r2SCAN + dilute-defect thermodynamics with r2SCAN vibrations gives a Co-on-Si antisite in cobalt silicide (CoSi2) [Fm-3m] (remark: not checked against measurements; the vibrations may not be converged with the k-points) a log10 of the equilibrium concentration per lattice site at 400 °C (stoichiometric crystal) of -17.2, a log10 of the equilibrium concentration per lattice site at 400 °C (0.2 at.% excess Co) of -11.3 and a log10 of the equilibrium concentration per lattice site at 400 °C (0.2 at.% excess Si) of -21.3.
r2SCAN + dilute-defect thermodynamics with r2SCAN vibrations predicts that an Al-on-Mo antisite in intermetallic Al8Mo3 [C2/m] (mirror-plane site (m), 4 equivalent positions per conventional cell with β = 101°) (remark: not checked against measurements; uses lower magnetic states in which it wasn't relaxed) has a log10 of the equilibrium concentration per lattice site at 400 °C (stoichiometric crystal) of -14.5, a log10 of the equilibrium concentration per lattice site at 400 °C (0.2 at.% excess Al) of -2.7 and a log10 of the equilibrium concentration per lattice site at 400 °C (0.2 at.% excess Mo) of -25.3.
RPBE + dilute-defect thermodynamics with r2SCAN vibrations predicts that a Si-on-Ti antisite in titanium silicide (TiSi2) [Cmcm] (remark: not checked against measurements) has a log10 of the equilibrium concentration per lattice site at 400 °C (stoichiometric crystal) of -15.2, a log10 of the equilibrium concentration per lattice site at 400 °C (0.2 at.% excess Si) of -9.8 and a log10 of the equilibrium concentration per lattice site at 400 °C (0.2 at.% excess Ti) of -25.9.
r2SCAN + dilute-defect thermodynamics with r2SCAN vibrations predicts that a Re-on-Al antisite in intermetallic Al6Re [Cmcm] (site symmetry m.., multiplicity 8) (remark: not checked against measurements) has a log10 of the equilibrium concentration per lattice site at 400 °C (stoichiometric crystal) of -12.4, a log10 of the equilibrium concentration per lattice site at 400 °C (0.2 at.% excess Al) of -20.6 and a log10 of the equilibrium concentration per lattice site at 400 °C (0.2 at.% excess Re) of -2.7.
r2SCAN + dilute-defect thermodynamics with r2SCAN vibrations gives a missing Mo atom in intermetallic Mo3Al [Pm-3n] (remark: this method missed its lab check on diffusion in compounds) a log10 of the equilibrium concentration per lattice site at 400 °C (stoichiometric crystal) of -22.9, a log10 of the equilibrium concentration per lattice site at 400 °C (0.2 at.% excess Al) of -21.2 and a log10 of the equilibrium concentration per lattice site at 400 °C (0.2 at.% excess Mo) of -24.5.
RPBE + dilute-defect thermodynamics with r2SCAN vibrations predicts that an Al-on-Ni antisite in intermetallic Ni5Al3 [Cmmm] (4-fold Wyckoff position with 2mm symmetry, in the setting with a < b) (remark: not checked against measurements) has a log10 of the equilibrium concentration per lattice site at 400 °C (stoichiometric crystal) of -10.9, a log10 of the equilibrium concentration per lattice site at 400 °C (0.2 at.% excess Al) of -9.8 and a log10 of the equilibrium concentration per lattice site at 400 °C (0.2 at.% excess Ni) of -12.0.
PBEsol + dilute-defect thermodynamics with r2SCAN vibrations predicts that a missing Cu atom in intermetallic CuAl2 [I4/mcm] (remark: the same calculation in r2SCAN missed its lab check on diffusion in compounds) has a log10 of the equilibrium concentration per lattice site at 400 °C (stoichiometric crystal) of -5.6, a log10 of the equilibrium concentration per lattice site at 400 °C (0.2 at.% excess Al) of -4.2 and a log10 of the equilibrium concentration per lattice site at 400 °C (0.2 at.% excess Cu) of -6.9.
r2SCAN + dilute-defect thermodynamics with r2SCAN vibrations gives a Si-on-Ru antisite in ruthenium silicide (Ru2Si) [Pnma] (site with mult. 4 and site symm. .m., lowest in energy of those found) (remark: not checked against measurements) a log10 of the equilibrium concentration per lattice site at 400 °C (stoichiometric crystal) of -7.5, a log10 of the equilibrium concentration per lattice site at 400 °C (0.2 at.% excess Ru) of -12.3 and a log10 of the equilibrium concentration per lattice site at 400 °C (0.2 at.% excess Si) of -2.7.